First-principles data

1. cobalt zinc fluoride (Co3ZnF8) (P2/m), +3% uniaxial deformation along [010]: HSE03 net moment 0.75 μB per atom
2. BaZn2Sn2 (P4/nmm), -1% biaxial strain in the (001) plane: PBE+D3(BJ) (remark: doubtful) density of states within about 0.2 eV of the Fermi level 0.214 states/eV per atom
3. rock-salt TiN (Fm-3m), +1% biaxial strain in the (110) plane: DFT (PBEsol) calculated band gap 0.00 eV [expt.: unstrained TiN (rock-salt (B1), Fm-3m): band gap 0 eV (a metal, no gap)]
4. cadmium metagermanate (R-3c): WC (remark: doubtful: it includes the strain energy of another functional's geometry) energy of formation -1.43 eV per atom